Computed values

- AuNiO2 in C2/c: MS-PBEl DOS within ~0.2 eV of EF 0.395 states/eV per atom, near-EF spin polarization 78.20 %, highest spin magnetic moment among all atomic sites 1.186 μB
- NiIr5 in Cmmm, +2% (001) biaxial strain: LDA DOS within ~0.2 eV of EF 1.290 states/eV per atom